When the reaction MoCl5 → MoCl4* + Cl* at a full inhibitor layer of butanethiol (bound by BuSH → C4H9S* + H*; 0.8 per nm²) on bare amorphous HfO2 (1.19 nm² cell) is calculated with r2SCAN+rVV10 (remark: not checked against measurements; one patch of a glass that a learned potential made), the reaction energy (from the separated reactants to the adsorbed products) is -3.10 eV.
When Heusler Cu₂HfAl (Fm3̄m) ((001) top surface, current along [110], single crystal with fully diffuse surfaces) is calculated with r2SCAN + a Boltzmann size-effect model (remark: not checked against measurements; its bulk resistivity comes from a calculation that missed its lab check), the thin-film resistivity at 295 K (5 nm thick) is 20.9 μΩ cm, the thin-film resistivity at 295 K (10 nm thick) is 17.1 μΩ cm and the thin-film resistivity at 295 K (20 nm thick) is 15.0 μΩ cm.
We ran binary-encounter-Bethe (BEB) theory on Hartree-Fock orbitals with an ωB97M-V threshold on gaseous RhCl(CO)3 (name: tricarbonylchlororhodium) (remark: not checked against measurements; Hartree-Fock's electronic state may differ from DFT's) and found that its electron-impact ionization rate coefficient (Maxwellian electrons, kT = 2 eV) is 3.5e-16 m³/s, its electron-impact ionization rate coefficient (Maxwellian electrons, kT = 3 eV) is 2.8e-15 m³/s, its electron-impact ionization rate coefficient (Maxwellian electrons, kT = 5 eV) is 1.8e-14 m³/s and its electron-impact ionization rate coefficient (Maxwellian electrons, kT = 10 eV) is 9.5e-14 m³/s.
When the elementary step cyclo[CCH₂CH₂CH(O)CHCH₂CH₂CH]* → cyclo[CCH(O)CH₂CH₂CCHCH₂CH₂]* + H* on the Rh(111) surface is calculated with harmonic transition-state theory on optB88-vdW//rev-vdW-DF2 (remark: the same calculation in rev-vdW-DF2 missed its lab check on barriers), the log10 of the forward rate constant in s⁻¹ (200 °C) is 11.5, the log10 of the forward rate constant in s⁻¹ (300 °C) is 11.8, the log10 of the forward rate constant in s⁻¹ (400 °C) is 12.0 and the log10 of the backward rate constant in s⁻¹ (300 °C, per site at unit coverages) is 7.9.
We ran r2SCAN+rVV10//rev-vdW-DF2 on IrCl* → Ir* + Cl* on Ir(111) (remark: this method puts whole depositions too far uphill) and found that its reaction energy (each species adsorbed separately) is 0.85 eV.
When the reaction [C2H3O2]* + HfCp2Me2 → Me* + [C2H3O2]Hf(C5H5)2Me (HfCp2Me2 = bis(cyclopentadienyl)dimethylhafnium) at a full inhibitor layer of acetic acid (bound by AcOH + NH2* → C2H3O2* + NH3; 4.3 per nm²) on amorphous Si3N4 with 4.3 NH2 and 4.3 NH per nm² (1.16 nm² cell) is calculated with ωB97M-V//r2SCAN+rVV10 (remark: not checked against measurements; from a constrained structure, not a true saddle; its edge-sharing tetrahedra may be unusually reactive; one patch of a glass that a learned potential made; other bonds change too; the slab has a lower form; the true top may be higher), the transition-state energy (relative to the separated reactants) is 1.65 eV and the activation barrier (from the adsorbed state) is 2.65 eV.
When the gas-phase dissociative ionization e⁻ + BMeI → BMe + I⁺ + 2 e⁻ is calculated with ωB97M-V//ωB97X-D3(BJ) (remark: not checked against measurements), the thermochemical threshold energy at 0 K is 12.59 eV.
We ran r2SCAN+rVV10 on bis(acetylacetonato)dicarbonylruthenium adsorbed on bare W(110) surface (1.48 nm² cell) (remark: crowded by its periodic images; the adsorbed molecule has a nearly broken bond) and found that its molecular adsorption energy (negative if bound) is -5.97 eV.
When the dissociation of adsorbed Ti(C₆H₆)(NH₃) into adsorbed Ti(C₆H₆)(NH₂) and H on the N/Ti-terminated TiN(100) surface is calculated with harmonic transition-state theory on RPBE//rev-vdW-DF2, the log10 of the forward rate constant in s⁻¹ (200 °C) is 8.9, the log10 of the forward rate constant in s⁻¹ (300 °C) is 9.6, the log10 of the forward rate constant in s⁻¹ (400 °C) is 10.0 and the log10 of the backward rate constant in s⁻¹ (300 °C, per site at unit coverages) is 3.5.
We ran rev-vdW-DF2 on the reaction BH* → B* + H* on Mo(110) precovered with 8.9 Cl per nm² (1.12 nm² cell) (remark: this method missed its lab check on clean surfaces' barriers; the surface itself rearranges; the layer rearranges into a higher form than its reference, and a lower one may exist; an adsorbed atom has sunk below the surface; the barrier may be too high, as the path starts above the reactants' lowest state) and found that its reverse activation barrier from the separately adsorbed products is 0.63 eV.
We ran r2SCAN on r2SCAN+rVV10 geometries on a surface Ta atom (bonded to 5 N, and to O of the adsorbate; 0.1 Å below the adsorbate-free surface's top heavy atom; Ta-N 1.96 to 2.72 Å, Ta-adsorbate O 1.92 Å) beside reacted O3 (split into 3 × O (on Ta)) on bare cubic TaN(100), distorted (coverage 0.65 per nm²) (remark: the thin slab distorts; the surface is metastable, as it has a lower form; other products may be lower) and found that its Bader charge of Ta (ground state) is 2.30 e and its Bader charge of Ta (with the core hole, counting its charge) is 1.87 e.
We ran DD-r2SCAN on the point defect Ag(Si) in 4H-carborundum (on the hexagonal site of Si, net spin 2 μB at charge +1 and 3 μB at charge 0) (remark: such values missed their lab check) and found that its emission width at 0 K (electron capture at charge +1) is 0.31 eV.
We ran r2SCAN+rVV10 on r2SCAN geometries on the recoil ejection of Cl from the surface of HCl/Si(100) at a coverage of 0.8 HCl per nm² (starting from the clean p(2×2) buckled-dimer surface) (kick along the outward normal to the Cl atom, which has 1 Cl-Si bond to the surface and is outermost, 1.18 nm² cell at 0 K) (remark: the same calculation in r2SCAN missed its lab check on differences between elements' cohesive energies) and found that its frozen-atom removal energy (to take neutral Cl far away with every atom frozen) is 4.20 eV.
When an O atom (neighbours In at 2.08 Å (which has 5 O), In at 2.11 Å (6 O), In at 2.16 Å (6 O)) in a-InGaZnO (In:Ga:Zn = 10:1:1) (defect-free, quenched sample 2) is calculated with r2SCAN ΔSCF (remark: not checked against measurements; a learned potential made the glass), the core-level O 1s binding-energy shift (relative to its element's mean in the defect-free film) is -0.65 eV.
When the point defect F(O) in cubic strontium titanium oxide (with the pure elements as reservoirs) is calculated with rev-vdW-DF2 with HSE06 band edges (remark: not checked against measurements), the formation energy with Fermi level in mid gap is -1.86 eV and the most stable charge with Fermi level in mid gap is 1 e.
When HfI₂* dissociation to HfI* + I* over Si-terminated HfSi(210) (lattice constants b < c < a) is calculated with harmonic transition-state theory on optB88-vdW//rev-vdW-DF2 (remark: the same calculation in rev-vdW-DF2 missed its lab check on barriers), the log10 of the forward rate constant in s⁻¹ (200 °C) is 2.7, the log10 of the forward rate constant in s⁻¹ (300 °C) is 4.4, the log10 of the forward rate constant in s⁻¹ (400 °C) is 5.6 and the log10 of the backward rate constant in s⁻¹ (300 °C, per site at unit coverages) is 12.8.
We ran LAK on r2SCAN geometries on an O atom (bonded to 4 In at 2.07 to 2.60 Å) in amorphous InGaO_x (In/Ga = 3/1) (defect-free, quenched sample 1) (remark: such values missed their lab check; a learned potential made the glass) and found that its quadrupole coupling C_Q of ¹⁷O is 3.72 MHz.
When a B atom (bonded to 4 H and B, and to Ru of the surface) of intact adsorbed B2H6 on O-precovered Ru(0001) (0.25 ML, hcp sites, 2×2) (coverage 0.99 per nm²) is calculated with r2SCAN on r2SCAN+rVV10 geometries (remark: at best metastable, as a reacted form is lower), the Bader charge of B (ground state) is 1.77 e, the Bader charge of B (with the core hole, counting its charge) is -0.21 e and the adsorbate's gain of Bader electrons with the core hole (which overstates the charge transfer) is 0.74.
When the homogeneous gas reaction in which ScBr₃ and Si₂H₆ swap ligands to yield ScHBr₂ and SiH₃SiH₂Br is calculated with collision-limit rate theory on PBE0-D3(BJ)//ωB97X-D3(BJ) (remark: not checked against measurements; no saddle was found, and the real rate may be far lower), the log10 of an upper bound on the rate constant in cm³ molecule⁻¹ s⁻¹ (100 °C, high-pressure limit) is -27.3, the log10 of an upper bound on the rate constant in cm³ molecule⁻¹ s⁻¹ (200 °C, high-pressure limit) is -23.1, the log10 of an upper bound on the rate constant in cm³ molecule⁻¹ s⁻¹ (300 °C, high-pressure limit) is -20.3 and the log10 of an upper bound on the rate constant in cm³ molecule⁻¹ s⁻¹ (400 °C, high-pressure limit) is -18.4.
We ran HSE06 on N on O's site in amorphous InGaZnO4 of low density (5.53 g/cm³) (at an O site originally bonded to Zn at 1.96 Å, In at 2.05 Å, In at 2.07 Å) (remark: a learned potential made the glass; not checked against measurements, and a related check on crystals missed; one site in one model) and found that its reaction energy of filling the O vacancy (negative if favourable) (from ½N2, charge 0 when empty and -1 when filled, Fermi level at the conduction band minimum) is 0.57 eV and its reaction energy of filling the O vacancy (negative if favourable) (from ½N2, charge +2 when empty and -1 when filled, Fermi level at the conduction band minimum) is -0.39 eV.
We ran RPBE on off-center N on Al's site in OsAl (Pm-3m) (remark: not checked against measurements) and found that its formation energy relative to that of N's most stable site (extreme Os-rich limit, where a native defect costs no energy) is 1.50 eV, its formation energy relative to that of N's most stable site (extreme Al-rich limit, where a native defect costs no energy) is 2.48 eV and its formation energy relative to that of N's most stable site (chemical potentials midway between their two extremes) is 1.99 eV.
When the aqueous cleavage of the Si-N bond of SiF3-NHSiH3 (a cluster model of silicon nitride) by water (helped by acetic acid) (3 further explicit waters, etchant at 1 mol/L, associative path) is calculated with ωB97M-V/SMD//B3LYP-D4 (remark: this method missed its lab check; no saddle was found, so a constrained structure stands in for it), the Gibbs energy of the first transition state relative to the separated reactants (Si-O forms, 25 °C) is 24.7 kJ/mol and the Gibbs energy of the fourth transition state relative to the separated reactants (Si-N breaks, 25 °C) is -2.8 kJ/mol.
When Sn at the S site of monolayer PdS₂ in the pentagonal phase (free-standing) is calculated with HSE06, the most stable charge with Fermi level in mid gap is 0.00 e, the highest stable charge is 0.00 e and the lowest stable charge is -1 e.
When thermal ALD of Ni2Si on Ni-terminated δ-Ni2Si(100) (axes b < a < c) from Ni(CH2CHCH2)2, then SiH3CH3 (doses: 10 Pa for 2 s then 100 Pa for 10 s, with 5 s purges) is calculated with a mean-field microkinetic model on RPBE//rev-vdW-DF2 (worse than guessing on published processes) (remark: this model missed its lab check; growth from the precursor alone may be false; the precursor already loosens a ligand as it lands; the model has no sink for the precursor's carbon, so any that stays limits growth; saturation is unsure, as dense layers rebuild the surface; unlimited, CVD-like growth from an endless supply of gas, off the film's composition, with solid C favoured), the net Ni growth per cycle (400 °C) is 140000 atoms/nm² and the net Si growth per cycle (400 °C) is 140000 atoms/nm².